Computed values

Compound; System; Theory; Remark; Result
a free-standing (100) film of 2 cation layers cut from polar orthorhombic (Pca21) ZrO2; polar axis c, with 2 × (O replaced by 2 F) on each face per 26 Å² cell; one-shot HSE06 on r²SCAN+rVV10 orbitals and geometries; "not checked against measurements; the k-mesh can miss a band edge"; "ionisation energy (mean of both faces) 10.48 eV; electron affinity averaged over both surfaces 4.26 eV; calculated band gap (counting any surface states) 6.2 eV"
slab model of the monoclinic HfO2 (010) surface (P21/c, free-standing, 2 cation layers); bare surfaces; one-shot HSE06 on r²SCAN+rVV10 orbitals and geometries; "this method missed its lab check; it may have no barrier to the lower form; only metastable; the k-mesh can miss a band edge"; IE from the bulk valence band edge (two-face mean) 8.14 eV
3-cation-layer free-standing (10-10) slab of hexagonal wurtzite AlN (P63mc); bare surfaces; r²SCAN+rVV10; "the same calculation in HSE06 missed its lab check; it may have no barrier to the lower form; only metastable; the k-mesh can miss a band edge"; IE from the bulk valence band edge (two-face mean) 6.33 eV
slab model of the monoclinic Hf0.5Zr0.5O2 (001) surface (P21/c, free-standing, 6 cation layers); Hf planes alternating with Zr planes, NH3 coverage: 2 per 27 Å² cell on each face; one-shot HSE06 on r²SCAN+rVV10 orbitals and geometries; "not checked against measurements; sensitive to the arrangement of H; the k-mesh can miss a band edge"; "depth of the valence band maximum below the higher of the two surface vacuum levels 5.10 eV; ionization potential (IP) at the face with the lower vacuum level 4.92 eV"
unsupported (112) thin film of I41/amd anatase TiO2 with a thickness of 6 metal-atom layers; with 1 adsorbed NH3 per face in a 29 Å² surface unit cell; HSE06 on r²SCAN+rVV10 geometries; "this method missed its lab check; sensitive to the arrangement of H; the k-mesh can miss a band edge"; IE from the bulk valence band edge (two-face mean) 7.00 eV
free-standing β-Ga2O3 (-201) slab (C2/m phase) with 4 cation layers; indexing cell: 12.2 × 3.0 × 5.8 Å, adsorbates: none; r²SCAN+rVV10; "not checked against measurements; the film left that phase as it relaxed, and what it became depends on the search; the k-mesh can miss a band edge"; "ionisation energy (mean of both faces) 8.00 eV; electron affinity averaged over both surfaces 4.82 eV; calculated band gap (counting any surface states) 3.2 eV"
(110) slab in vacuum with 10 cation layers cleaved from bulk rock-salt MgO (space group Fm-3m); cell: 2×2, cell area: 50 Å², H2O uptake: 7 per face per cell; r²SCAN+rVV10; "the same calculation in HSE06 missed its lab check; some molecules are loosely bound and turn easily; sensitive to the arrangement of H; the k-mesh can miss a band edge"; IE from the bulk valence band edge (two-face mean) 7.12 eV
(100) slab in vacuum with 6 cation layers cleaved from bulk rock-salt GaN (space group Fm-3m); bare surfaces; one-shot HSE06 on r²SCAN+rVV10 orbitals and geometries; "not checked against measurements; the k-mesh can miss a band edge"; "ionisation energy (mean of both faces) 5.28 eV; electron affinity averaged over both surfaces 3.97 eV; calculated band gap (counting any surface states) 1.3 eV"